DFT results

crystal  space group  system  observed  theory  result
tetragonal Sc₆AlSn  P4/mmm  -  -  DFT (r2SCAN)  lattice constant a 4.467 Å; unit-cell parameter c 8.943 Å; crystal density 3.866 g/cm^3; average nearest-neighbour interatomic distance 3.125 Å
tetragonal NbRu₂Cu  P4/mmm  -  -  DFT (r2SCAN)  lattice constant a 3.931 Å; unit-cell parameter c 3.623 Å; crystal density 10.64 g/cm^3; average nearest-neighbour interatomic distance 2.673 Å
tetragonal ScZrTi₂Sb₂  I4mm  -  -  DFT (r2SCAN)  lattice constant a 3.997 Å; unit-cell parameter c 15.55 Å; crystal density 6.353 g/cm^3; average nearest-neighbour interatomic distance 2.867 Å; Zr–neighbour distance averaged over the 5 closest atoms 2.927 Å
1T-platinum diselenide  -  -  a = 3.732, c = 5.072 Å (CdI2 type), density 9.53 g/cm³  r²SCAN+D3(BJ)  lattice constant a 3.730 Å; unit-cell parameter c 5.227 Å; crystal density 9.307 g/cm^3; average nearest-neighbour interatomic distance 2.513 Å; min. Pt–1NN distance 2.513 Å; maximum distance from Pt to its first-shell neighbors 2.513 Å
CdI2-type hafnium disulfide  -  -  a = 3.625, c = 5.846 Å (CdI2 type), density 6.03 g/cm³  r²SCAN+D3(BJ)  lattice constant a 3.630 Å; unit-cell parameter c 5.878 Å; crystal density 6.008 g/cm^3; average nearest-neighbour interatomic distance 2.540 Å
tetragonal In₂GaP₂As  I-4m2  biaxially strained by +3% in the (001) plane  -  DFT (r2SCAN)  lattice constant a 4.228 Å; unit-cell parameter c 17.01 Å; crystal density 4.763 g/cm^3; average nearest-neighbour interatomic distance 2.519 Å; min. P–1NN distance 2.448 Å; maximum distance from P to its first-shell neighbors 2.571 Å
monoclinic In₂TaNbO₈  P2  biaxially strained by -0.75% in the (010) plane  -  DFT (r2SCAN)  lattice constant a 4.814 Å; unit-cell edge length b 5.844 Å; unit-cell parameter c 5.123 Å; crystal density 7.277 g/cm^3; average nearest-neighbour interatomic distance 1.955 Å; min. Ta–1NN distance 1.893 Å
monoclinic Au₂Ge₂BiSb  Pm  +0.5% uniaxial strain parallel to [001]  -  DFT (r2SCAN)  lattice constant a 5.007 Å; crystal density 10.58 g/cm^3; average nearest-neighbour interatomic distance 2.696 Å; min. Ge–1NN distance 2.604 Å; maximum distance from Ge to its first-shell neighbors 2.658 Å